Calculated properties

At the PET-OMat-S (machine-learned potential) level, a N-for-B substitution in AlB2-type HfB₂ (P6/mmm, no. 191) (1 out of 16) shows a substitution energy of 2.97 eV.

At the LDA level, Ta substituting for Sc in ScHf5 (P-62m) (1 in 6) (remark: doubtful: it includes the strain energy of another functional's geometry) shows a substitution energy of 0.72 eV.

At the PET-OMAD-S (machine-learned potential) level, an Al-for-Si substitution in ordered Ge₀.₈Si₀.₂ (R3̄m, no. 166) (1 out of 14) shows a substitution energy of 0.06 eV.

According to GGA-PBEsol, V substituting for W in WMoO6 (P4mm) (1 in 4) has a substitution energy of 1.59 eV.

At the LDA level, an As-for-Te substitution (site 1 of 5) in BiSb₃STe₅ (R3m, no. 160) (1 out of 20) (remark: doubtful: it includes the strain energy of another functional's geometry) shows a substitution energy of 0.64 eV.

At the MACE-MPA-0 (machine-learned potential) level, Zr substituting for Ti in TiAu2 (I4/mmm) (1 in 9) shows a substitution energy of -0.29 eV.

According to r2SCAN+rVV10, a Ge-for-Bi substitution in Na₃BiO₄ (P2/c, no. 13) (1 out of 4) (remark: doubtful: it includes the strain energy of another functional's geometry) has a substitution energy of -0.87 eV.

At the LDA level, a Zr-for-La substitution in LaY₃Se₄ (Pm3̄m, no. 221) (1 out of 4) shows a substitution energy of 1.29 eV.